r²SCAN-D4//ωB97X-D3(BJ) gives the gas-phase dissociative electron attachment e⁻ + SiH3(OiPr) → SiH3 + OiPr⁻ (remark: not checked against measurements) a thermodynamic threshold (T = 0 K) of 2.74 eV.